Relaxed structures from a DFT study of Ta on Si's site at the Si core of the Lomer edge dislocation in SiC (F-43m)

They can include metastable forms and reference structures, such as a clean host or a free molecule. Learned potentials proposed many of the starting structures, and made any amorphous part.

The defect in the dipole's cell (C280Si279Ta, net moment 1 μB), relaxed in r2SCAN:
560
Lattice="15.3561 -15.482 -1.5404 15.3562 15.482 1.5401 0 0 12.3218" pbc="T T T"
Si 15.295 -13.831 0.003
C 13.908 -12.655 0.001
C 16.953 -12.734 0.004
Si 15.743 -9.396 0.002
Si 18.822 -9.413 0.028
Si 12.735 -9.319 0
Si 9.727 -9.208 0
C 14.276 -8.264 0
C 17.308 -8.295 0.005
C 20.439 -8.348 0.001
C 8.187 -8.195 0
C 11.27 -8.207 0
Si 6.65 -5.163 0
Si 9.728 -5.162 0
Si 12.737 -5.071 0
Si 15.734 -4.986 0.001
Si 18.823 -4.945 0.001
Si 21.967 -4.876 0.002
Si 25.121 -4.877 0.001
C 8.188 -4.177 0
C 5.178 -4.059 0
C 11.198 -4.059 0
C 14.166 -3.906 0
C 17.217 -3.86 0
C 20.341 -3.79 0.001
C 26.747 -3.79 0
C 23.543 -3.691 0.001
Si 7.043 -1.048 0
Si 9.344 -1.041 0
Si 4.171 -0.687 0
Si 12.208 -0.681 0
Si 1.108 -0.598 0
Si 15.256 -0.585 0
Si 18.357 -0.517 0
Si 28.722 -0.522 0
Si 21.549 -0.366 0
Si 25.531 -0.367 0
C 15.06 -14.912 1.542
Si 14.069 -11.566 1.541
Si 17.115 -11.634 1.544
C 18.756 -10.558 1.545
C 15.662 -10.49 1.54
C 12.676 -10.375 1.54
Si 8.188 -7.183 1.54
Si 11.273 -7.186 1.541
Si 14.287 -7.194 1.541
Si 17.323 -7.181 1.547
Si 20.438 -7.19 1.546
Si 23.553 -7.19 1.548
C 6.641 -6.176 1.54
C 9.735 -6.176 1.54
C 12.778 -6.118 1.54
C 15.787 -6.079 1.542
C 18.868 -6.072 1.542
C 21.991 -6.031 1.542
Si 8.191 -3.176 1.541
Si 5.251 -3.02 1.541
Si 11.128 -3.017 1.54
Si 14.045 -2.821 1.541
Si 17.099 -2.756 1.541
Si 20.256 -2.662 1.541
Si 26.827 -2.667 1.541
Si 23.54 -2.534 1.541
C 6.772 -2.05 1.541
C 9.606 -2.049 1.54
C 3.928 -1.761 1.541
C 12.449 -1.76 1.54
C 15.469 -1.671 1.54
C 18.563 -1.612 1.541
C 28.523 -1.614 1.541
C 21.773 -1.48 1.541
C 25.312 -1.48 1.541
Si 10.162 1.429 1.541
Si 13.336 1.595 1.54
Si 16.42 1.661 1.54
Si 19.437 1.758 1.54
Si 27.64 1.755 1.541
Si 22.252 2.085 1.541
Si 24.828 2.084 1.54
C 8.19 2.415 1.539
C 11.604 2.655 1.54
C 14.766 2.757 1.54
C 17.816 2.83 1.54
C 20.7 3.048 1.541
C 26.382 3.047 1.54
C 23.542 3.322 1.54
Si 9.767 5.95 1.544
Si 12.908 6.039 1.54
Si 15.985 6.084 1.54
Si 18.993 6.162 1.54
Si 22.001 6.274 1.54
C 11.305 7.132 1.541
C 14.419 7.179 1.54
C 17.455 7.218 1.54
C 20.46 7.275 1.54
Si 18.995 10.408 1.54
Si 12.907 10.532 1.541
Si 15.997 10.49 1.54
C 14.513 11.62 1.54
C 17.566 11.574 1.54
Si 6.264 1.404 1.552
Si 3 1.558 1.556
C 4.728 2.578 1.623
Si 6.659 5.986 1.562
C 8.208 7.134 1.551
Si 15.308 -13.825 3.081
C 13.915 -12.654 3.081
C 16.968 -12.727 3.081
Si 15.747 -9.395 3.082
Si 18.827 -9.434 3.088
Si 12.737 -9.32 3.081
Si 9.728 -9.208 3.081
C 14.277 -8.265 3.081
C 17.313 -8.302 3.082
C 20.432 -8.349 3.082
C 8.187 -8.195 3.081
C 11.27 -8.208 3.08
Si 6.65 -5.163 3.081
Si 9.728 -5.162 3.081
Si 12.737 -5.071 3.081
Si 15.733 -4.985 3.082
Si 18.823 -4.945 3.082
Si 21.966 -4.876 3.082
Si 25.12 -4.877 3.083
C 8.188 -4.177 3.081
C 5.178 -4.06 3.081
C 11.198 -4.059 3.081
C 14.166 -3.906 3.081
C 17.217 -3.859 3.081
C 20.34 -3.789 3.081
C 26.747 -3.789 3.082
C 23.543 -3.691 3.081
Si 7.044 -1.048 3.085
Si 9.343 -1.041 3.081
Si 4.172 -0.687 3.084
Si 12.206 -0.679 3.081
Si 1.111 -0.597 3.085
Si 15.255 -0.584 3.081
Si 18.357 -0.517 3.081
Si 28.724 -0.521 3.081
Si 21.549 -0.366 3.081
Si 25.532 -0.367 3.081
C 5.902 0.368 3.09
C 10.483 0.375 3.081
C 2.781 0.495 3.091
C 13.581 0.514 3.08
C 16.667 0.576 3.08
C 19.761 0.674 3.081
C 27.322 0.672 3.081
C 22.723 1.069 3.081
C 24.36 1.068 3.081
Si 8.194 3.583 3.085
Si 4.903 3.775 3.118
Si 11.473 3.762 3.08
Si 14.61 3.849 3.08
Si 17.657 3.916 3.08
Si 20.607 4.099 3.081
Si 26.476 4.099 3.08
Si 23.542 4.287 3.081
C 6.596 4.787 3.078
C 9.779 4.784 3.08
C 12.972 4.922 3.08
C 16.067 4.993 3.08
C 19.053 5.108 3.081
C 22.012 5.269 3.081
C 25.073 5.269 3.08
Si 11.298 8.282 3.082
Si 14.405 8.289 3.081
Si 17.443 8.285 3.081
Si 20.458 8.294 3.081
C 12.864 9.408 3.081
C 15.943 9.399 3.081
C 18.953 9.364 3.081
C 9.748 9.453 3.084
Si 14.628 12.718 3.081
Si 17.686 12.655 3.081
C 16.26 13.805 3.082
C 15.065 -14.909 4.621
Si 14.072 -11.565 4.621
Si 17.122 -11.631 4.621
C 18.76 -10.56 4.622
C 15.665 -10.49 4.621
C 12.677 -10.375 4.621
Si 8.188 -7.184 4.621
Si 11.273 -7.187 4.621
Si 14.288 -7.194 4.621
Si 17.325 -7.185 4.621
Si 20.436 -7.193 4.621
Si 23.544 -7.2 4.621
C 6.641 -6.177 4.621
C 9.735 -6.177 4.621
C 12.778 -6.118 4.621
C 15.788 -6.081 4.621
C 18.868 -6.073 4.621
C 21.989 -6.033 4.621
Si 8.191 -3.177 4.622
Si 5.251 -3.021 4.622
Si 11.128 -3.017 4.621
Si 14.044 -2.82 4.621
Si 17.098 -2.755 4.621
Si 20.256 -2.662 4.621
Si 26.828 -2.666 4.621
Si 23.54 -2.533 4.621
C 6.772 -2.053 4.623
C 9.605 -2.049 4.621
C 3.929 -1.762 4.623
C 12.448 -1.759 4.621
C 15.468 -1.671 4.621
C 18.563 -1.611 4.621
C 28.525 -1.614 4.621
C 21.773 -1.479 4.621
C 25.313 -1.48 4.621
Si 6.245 1.436 4.626
Si 10.149 1.433 4.621
Si 3.042 1.591 4.624
Si 13.332 1.597 4.62
Si 16.418 1.661 4.621
Si 19.437 1.758 4.621
Si 27.645 1.756 4.621
Si 22.253 2.085 4.621
Si 24.83 2.085 4.621
C 8.183 2.411 4.621
C 4.783 2.652 4.632
C 11.597 2.656 4.62
C 14.764 2.758 4.62
C 17.815 2.83 4.621
C 20.7 3.048 4.621
C 26.385 3.047 4.621
C 23.543 3.322 4.621
Si 9.754 5.947 4.622
Si 6.624 5.954 4.626
Si 12.903 6.039 4.621
Si 15.982 6.084 4.62
Si 18.992 6.161 4.621
Si 22.001 6.274 4.621
C 8.188 7.114 4.621
C 11.298 7.13 4.62
C 14.416 7.178 4.62
C 17.454 7.217 4.62
C 20.46 7.274 4.621
Si 18.995 10.408 4.621
Si 12.907 10.532 4.621
Si 15.996 10.49 4.621
C 14.513 11.62 4.622
C 17.566 11.574 4.621
Si 15.308 -13.825 6.16
C 13.915 -12.654 6.161
C 16.968 -12.727 6.161
Si 15.747 -9.396 6.16
Si 18.827 -9.434 6.155
Si 12.737 -9.32 6.161
Si 9.728 -9.208 6.161
C 14.277 -8.265 6.161
C 17.313 -8.302 6.161
C 20.432 -8.349 6.161
C 8.187 -8.195 6.161
C 11.27 -8.208 6.161
Si 6.65 -5.164 6.161
Si 9.728 -5.163 6.161
Si 12.737 -5.071 6.161
Si 15.733 -4.985 6.16
Si 18.823 -4.945 6.16
Si 21.966 -4.876 6.16
Si 25.121 -4.877 6.159
C 8.189 -4.179 6.161
C 5.178 -4.062 6.161
C 11.198 -4.059 6.161
C 14.166 -3.906 6.161
C 17.217 -3.859 6.161
C 20.34 -3.789 6.161
C 26.747 -3.79 6.16
C 23.543 -3.691 6.161
Si 7.041 -1.041 6.161
Si 9.341 -1.039 6.161
Si 4.178 -0.68 6.161
Si 12.204 -0.678 6.161
Si 1.119 -0.589 6.161
Si 15.254 -0.584 6.161
Si 18.356 -0.517 6.161
Si 28.727 -0.519 6.161
Si 21.549 -0.366 6.161
Si 25.533 -0.366 6.161
C 5.898 0.375 6.161
C 10.481 0.376 6.161
C 2.797 0.51 6.161
C 13.579 0.515 6.16
C 16.666 0.576 6.161
C 19.761 0.674 6.161
C 27.325 0.673 6.161
C 22.724 1.069 6.161
C 24.361 1.068 6.161
Si 8.19 3.582 6.161
Si 4.911 3.769 6.162
Si 11.47 3.763 6.16
Si 14.608 3.85 6.16
Si 17.656 3.917 6.161
Si 20.607 4.099 6.161
Si 26.477 4.099 6.161
Si 23.542 4.287 6.161
C 6.596 4.787 6.161
C 9.777 4.783 6.161
C 12.97 4.922 6.16
C 16.066 4.993 6.161
C 19.053 5.108 6.161
C 22.013 5.269 6.161
C 25.073 5.269 6.161
Si 11.294 8.28 6.161
Si 14.404 8.288 6.161
Si 17.443 8.284 6.161
Si 20.458 8.294 6.161
C 9.743 9.448 6.161
C 12.862 9.406 6.161
C 15.942 9.399 6.161
C 18.953 9.363 6.161
Si 14.629 12.719 6.162
Si 17.687 12.656 6.162
C 16.261 13.804 6.164
C 15.06 -14.912 7.699
Si 14.069 -11.566 7.701
Si 17.116 -11.634 7.698
C 18.756 -10.558 7.698
C 15.663 -10.49 7.702
C 12.676 -10.375 7.701
Si 8.188 -7.184 7.701
Si 11.273 -7.187 7.701
Si 14.287 -7.194 7.701
Si 17.323 -7.181 7.696
Si 20.438 -7.19 7.696
Si 23.553 -7.19 7.693
C 6.641 -6.177 7.701
C 9.735 -6.176 7.701
C 12.778 -6.118 7.701
C 15.787 -6.08 7.7
C 18.868 -6.072 7.701
C 21.991 -6.031 7.7
Si 8.191 -3.177 7.7
Si 5.251 -3.021 7.7
Si 11.128 -3.017 7.701
Si 14.045 -2.821 7.701
Si 17.099 -2.756 7.701
Si 20.256 -2.662 7.702
Si 26.827 -2.666 7.7
Si 23.54 -2.534 7.701
C 6.772 -2.053 7.698
C 9.606 -2.05 7.7
C 3.929 -1.763 7.699
C 12.449 -1.759 7.701
C 15.468 -1.671 7.701
C 18.563 -1.612 7.701
C 28.525 -1.614 7.7
C 21.773 -1.48 7.701
C 25.313 -1.48 7.701
Si 6.244 1.435 7.696
Si 10.149 1.433 7.7
Si 3.042 1.591 7.698
Si 13.332 1.597 7.701
Si 16.418 1.662 7.701
Si 19.437 1.758 7.701
Si 27.645 1.756 7.701
Si 22.253 2.085 7.701
Si 24.83 2.084 7.701
C 8.183 2.411 7.701
C 4.782 2.652 7.691
C 11.597 2.656 7.7
C 14.764 2.758 7.701
C 17.815 2.83 7.701
C 20.7 3.048 7.701
C 26.385 3.047 7.701
C 23.543 3.322 7.701
Si 9.754 5.947 7.7
Si 6.624 5.954 7.697
Si 12.903 6.039 7.7
Si 15.982 6.084 7.701
Si 18.992 6.161 7.701
Si 22.001 6.274 7.701
C 8.189 7.115 7.701
C 11.298 7.13 7.701
C 14.416 7.178 7.701
C 17.454 7.217 7.701
C 20.46 7.274 7.701
Si 18.995 10.407 7.701
Si 12.907 10.531 7.7
Si 15.996 10.49 7.701
C 14.513 11.618 7.701
C 17.566 11.573 7.701
Si 15.295 -13.831 9.239
C 13.908 -12.655 9.241
C 16.955 -12.734 9.238
Si 15.742 -9.396 9.239
Si 18.823 -9.414 9.215
Si 12.735 -9.319 9.241
Si 9.727 -9.208 9.241
C 14.276 -8.264 9.242
C 17.309 -8.296 9.237
C 20.439 -8.348 9.242
C 8.187 -8.195 9.241
C 11.27 -8.207 9.241
Si 6.65 -5.163 9.241
Si 9.728 -5.162 9.241
Si 12.737 -5.071 9.241
Si 15.734 -4.986 9.241
Si 18.823 -4.945 9.241
Si 21.967 -4.876 9.241
Si 25.121 -4.877 9.24
C 8.188 -4.177 9.241
C 5.178 -4.06 9.241
C 11.198 -4.059 9.241
C 14.166 -3.906 9.241
C 17.217 -3.86 9.242
C 20.341 -3.79 9.242
C 26.747 -3.79 9.241
C 23.543 -3.691 9.241
Si 7.044 -1.049 9.237
Si 9.343 -1.041 9.241
Si 4.173 -0.687 9.238
Si 12.206 -0.679 9.241
Si 1.111 -0.596 9.236
Si 15.255 -0.584 9.241
Si 18.357 -0.517 9.242
Si 28.724 -0.521 9.24
Si 21.549 -0.366 9.242
Si 25.532 -0.367 9.241
C 5.902 0.367 9.232
C 10.483 0.375 9.24
C 2.782 0.495 9.231
C 13.581 0.514 9.24
C 16.667 0.576 9.241
C 19.761 0.673 9.241
C 27.322 0.671 9.241
C 22.723 1.069 9.242
C 24.36 1.068 9.241
Si 8.194 3.583 9.237
Si 4.905 3.775 9.205
Si 11.473 3.762 9.24
Si 14.61 3.85 9.241
Si 17.657 3.916 9.241
Si 20.607 4.099 9.242
Si 26.476 4.099 9.241
Si 23.542 4.287 9.242
C 6.597 4.787 9.243
C 9.779 4.784 9.242
C 12.972 4.922 9.241
C 16.067 4.993 9.241
C 19.053 5.108 9.241
C 22.012 5.269 9.242
C 25.073 5.269 9.241
Si 11.298 8.282 9.24
Si 14.405 8.289 9.241
Si 17.443 8.284 9.241
Si 20.458 8.294 9.241
C 12.864 9.407 9.241
C 15.943 9.399 9.241
C 18.953 9.363 9.242
C 9.748 9.453 9.238
Si 14.629 12.718 9.24
Si 17.687 12.655 9.24
C 16.261 13.804 9.239
C 4.733 2.579 10.7
C 15.058 -14.913 10.782
Si 17.074 -11.653 10.783
Si 14.057 -11.568 10.782
C 15.646 -10.491 10.782
C 18.677 -10.517 10.784
C 12.67 -10.374 10.782
Si 8.188 -7.183 10.782
Si 11.273 -7.186 10.782
Si 14.287 -7.194 10.782
Si 17.325 -7.182 10.782
Si 20.439 -7.19 10.782
Si 23.553 -7.19 10.782
C 6.641 -6.176 10.782
C 9.735 -6.176 10.782
C 12.778 -6.118 10.782
C 15.788 -6.081 10.782
C 18.869 -6.073 10.782
C 21.992 -6.032 10.782
Si 8.191 -3.176 10.781
Si 5.251 -3.02 10.781
Si 11.129 -3.017 10.781
Si 14.045 -2.821 10.782
Si 17.099 -2.756 10.782
Si 20.256 -2.663 10.782
Si 26.827 -2.667 10.781
Si 23.54 -2.534 10.782
C 6.772 -2.051 10.781
C 9.606 -2.05 10.782
C 3.928 -1.761 10.781
C 12.449 -1.76 10.781
C 15.469 -1.671 10.782
C 18.563 -1.612 10.782
C 28.523 -1.614 10.781
C 21.773 -1.48 10.782
C 25.313 -1.481 10.781
Si 6.265 1.404 10.77
Si 10.162 1.429 10.781
Si 3.001 1.558 10.767
Si 13.336 1.595 10.781
Si 16.42 1.661 10.781
Si 19.437 1.758 10.782
Si 27.64 1.754 10.781
Si 22.252 2.085 10.782
Si 24.828 2.084 10.781
C 8.191 2.415 10.782
C 11.604 2.655 10.781
C 14.767 2.757 10.781
C 17.816 2.83 10.781
C 20.7 3.048 10.782
C 26.383 3.047 10.781
C 23.542 3.322 10.782
Si 6.659 5.985 10.761
Si 9.767 5.95 10.778
Si 12.908 6.039 10.781
Si 15.984 6.084 10.781
Si 18.993 6.162 10.782
Si 22.001 6.274 10.782
C 8.208 7.134 10.772
C 11.305 7.132 10.781
C 14.419 7.178 10.781
C 17.455 7.218 10.782
C 20.46 7.275 10.782
Si 18.996 10.408 10.781
Si 12.907 10.532 10.781
Si 15.997 10.49 10.781
C 14.513 11.62 10.781
C 17.566 11.574 10.781
C 5.9 0.374 12.322
C 10.485 0.374 12.321
C 2.784 0.5 12.323
C 13.582 0.514 12.321
C 16.667 0.576 12.322
C 19.761 0.673 12.322
C 27.321 0.671 12.322
C 22.722 1.069 12.322
C 24.359 1.068 12.322
Si 8.252 3.587 12.322
Ta 4.963 3.775 12.323
Si 11.49 3.762 12.321
Si 14.615 3.85 12.321
Si 17.659 3.916 12.322
Si 20.608 4.099 12.322
Si 26.472 4.099 12.322
Si 23.541 4.287 12.322
C 9.813 4.786 12.322
C 6.743 4.87 12.321
C 12.983 4.923 12.321
C 16.07 4.993 12.322
C 19.054 5.108 12.322
C 22.012 5.27 12.322
C 25.071 5.27 12.322
Si 11.299 8.282 12.322
Si 14.406 8.289 12.322
Si 17.444 8.285 12.322
Si 20.458 8.294 12.322
C 12.865 9.408 12.322
C 15.943 9.4 12.322
C 18.953 9.364 12.322
C 9.748 9.452 12.322
Si 14.628 12.718 12.321
Si 17.686 12.655 12.321
C 16.26 13.805 12.32
